Calculated properties

crystal	space group	functional	energy relative to the Pa-3 phase [meV/atom]
O2Ru	I41/amd, no. 141	MACE-MPA-0 (machine-learned potential)	65.49